Computed values

Compound & Symmetry & System & Theory & Substitution energy [eV] \\
\hline
GaPtSc & Pnma & Ta on the Sc site, 1 in 8 & HSE06 & 1.91 \\
Ni$_6$SbSi & P4/mmm & Sn on the Si site, 1 in 4 & HSE06 & 1.04 \\